ZrO2(-111) (monoclinic, clean surface), C atom (bonded to 3 H and C) of intact adsorbed acetic acid, adsorption density 0.75 nm⁻² | PBEsol ΔSCF on r2SCAN+rVV10 geometries (remark: not checked against measurements; at best metastable, as a reacted form is lower) | core-level C 1s binding-energy shift (relative to C bonded to 3 H and C in gaseous AcOH) -1.34 eV
the gas-phase dissociation SbS2⁻ → SbS⁻ + S | ωB97M-V//ωB97X-D3(BJ) (remark: not checked against measurements) | dissociation energy at 0 K 4.06 eV
clean TiN(100), ordered monolayer of the phosphonic acid C8H19O3P (R-PO(OH)2 → RPO3* + H2, R = octyl), molecular coverage 3.74 nm⁻², 1 per periodic cell | r2SCAN+rVV10 on rev-vdW-DF2 geometries (remark: not checked against measurements) | reaction energy per molecule (from the uncoated surface and the gas, negative if favourable) -3.66 eV | work function of the uncoated surface 2.79 eV
oxidation of the Si-Si linkage in Si(OH)2F-SiH3 (a molecular model of silicon) in aqueous media with H2O2 as the oxidant, 3 additional explicit water molecules, 1 M etchant, stepwise oxidation | DLPNO-CCSD(T)/CBS//B3LYP-D4 plus ωB97M-V/SMD solvation (remark: this method missed its lab check) | Gibbs energy of the reactant complex relative to the separated reactants (25 °C) 21.0 kJ/mol | Gibbs energy of the intermediate relative to the separated reactants (adduct, 25 °C) 63.2 kJ/mol | Gibbs energy of the second transition state relative to the separated reactants (Si-O forms, Si-Si breaks, O-O breaks and H transfer, 25 °C) 82.8 kJ/mol | Gibbs energy of the product complex relative to the separated reactants (25 °C) -541.9 kJ/mol
amorphous Al2O3 with 7.2 OH/nm², tetrakis(dimethylamido)hafnium adsorbed on a full inhibitor layer of acetylacetone (enol) (bound by Hacac + OH* → C5H7O2* + H2O; 3.6 per nm²), 1.11 nm² surface unit cell | rev-vdW-DF2//r2SCAN+rVV10 (remark: not checked against measurements; includes a rearrangement of the surface; one patch of a glass that a learned potential made; the slab has a lower form) | molecular adsorption energy (negative if bound) -0.57 eV
indium gallium oxide (amorphous, 1 In per 2 Ga), O vacancy (charge +1; the missing O was bonded to 1 In and 2 Ga; nearest metals Ga at 1.8 Å, Ga at 1.9 Å, In at 2.0 Å, Ga at 3.0 Å and Ga at 3.3 Å) | LAK on r2SCAN geometries (remark: not checked against measurements; a learned potential made the glass; this form is never the stable one in HSE06) | standard deviation of the whole ESR pattern from In, Ga and H hyperfine splittings 109.7 mT | standard deviation of the whole ESR pattern from In, Ga and H hyperfine splittings (without the nucleus that adds most) 75.5 mT | participation ratio of the spin (as a share of a cell of about 180 atoms) 0.045
charge-compensated Sb-doped tetragonal Hf0.5Zr0.5O2 (P42/nmc) with Sb on 12.5% of cation sites and vacancies on 3.12% of O sites, no applied stress, one SQS realization with cell contents Hf14Zr14Sb4O62 | DFT-LDA (remark: not checked against measurements; the tetragonal cell is distorted, and is tetragonal only on average) | shortest edge of the pseudocubic cell 5.039 Å | middle edge of the pseudocubic cell 5.067 Å | longest edge of the pseudocubic cell 5.160 Å
IrAl in Pm-3m, cubic, disorder due to antisite defects, long-range order parameter S = 0.51, with 1 fully ordered and 0 fully disordered, static lattice, directionally averaged | r2SCAN + Kubo-Greenwood on PBEsol geometries (remark: not checked against measurements; spin-orbit coupling, which is left out, would probably raise it; the lattice partly rebuilt itself on relaxing; a cell changed shape, which a film might not allow; not fully relaxed) | residual resistivity 221 μΩ cm